| Crystal | System | Theory | Remark | Core-level W 4f7/2 binding energy (from the Fermi level, calibrated to one measured line) [eV] | Core-level W 4f7/2 binding-energy shift (relative to the substrate's own line) [eV] |
|---|---|---|---|---|---|
| W(110) (clean surface) | surface W atom (bonded to 10 W, and to Br of the adsorbate; level with the adsorbate-free surface's top heavy atom; one of 6 alike) beside intact adsorbed HfBr4, 0.88 nm⁻² coverage | RPBE ΔSCF on r2SCAN+rVV10 geometries | its lab check passed, but had no case like this; at best metastable, as a reacted form is lower | 31.26 | -0.13 |